Simulation summary

[r²SCAN] Ba9Ge4O in I4/m, #87, +1.5% uniaxial strain parallel to [001]: calculated lowest direct bandgap = 0.402 eV